## Ti2ZnSn (P4/mmm)
HSEsol results
density of states N(E) averaged over approximately E_F ± 0.2 eV: 0.458 states/eV per atom
average band velocity magnitude at E_F: 5.490 10⁵ m/s
shear modulus (VRH average): 79.98 GPa
Young's modulus (Voigt–Reuss–Hill average): 198.3 GPa
second-order elastic constant C11: 199.1 GPa
second-order elastic constant C12: 89.91 GPa

## monoclinic Hg1 Pb3 Sn2 Te6 (#12)
HSEsol results
cell volume per atom: 31 Å³ per atom

## orthorhombic C1 S2 Sc4 (#65)
r2SCAN+SOC results
ΔE_f: -1.5 eV atom⁻¹

## monoclinic Na2 S4 Sn1 Th1 (#10)
r2SCAN meta-GGA results
remark: without LO-TO splitting
maximum zone-center phonon frequency (no LO-TO splitting): 292 cm⁻¹

## trigonal Al2 Cd1 O6 Sn1 (#164)
rVV10 results
ΔE_f: -2.2 eV atom⁻¹

## rhombohedral Bi2 Na1 O6 Sc1 (#146), +3% (0001) biaxial strain
SCAN0 results
calculated energy gap: 2.3 eV

## orthorhombic Al1 La2 Ni2 (#71)
r2SCAN meta-GGA results
cell volume per atom: 21 Å³ per atom

## tetragonal Si4 V1 W1 (#129)
r2SCAN meta-GGA results
ΔE_f: -0.4 eV atom⁻¹

## hexagonal Co9 Ir1 Ni2 (#189)
GGA-PBEsol results
calculated energy gap: 0.0 eV

## hexagonal Hf2 In1 (#194)
HSE06 hybrid DFT results
Debye temperature from elastic constants: 252.9 K

## IrAsO4 (I41md)
GGA-PBEsol results
density of states N(E) averaged over approximately E_F ± 0.4 eV: 0.372 states/eV per atom
spin polarisation of the electronic states near the Fermi level: -5.14 %
largest on-site spin moment: 0.081 μ_B

## alpha-CaF2, uniaxial strain ∥ [110]: +1.5%
HSE06+BSE results
E_B of the lowest-lying direct exciton: 1.316 eV
photon energy of the first optically allowed exciton resonance: 8.310 eV
real part of the complex refractive index at 589 nm with excitonic effects: 1.572
measured: unstrained CaF2 (Fm-3m): exciton binding energy = 1 eV (single crystal, from exciton peak to conduction band bottom, spectra accuracy about 0.6 eV, X-ray emission/quantum yield spectra); unstrained CaF2 (cubic, Fm-3m): refractive index = 1.4338 (single crystal, at 589 nm, 298 K)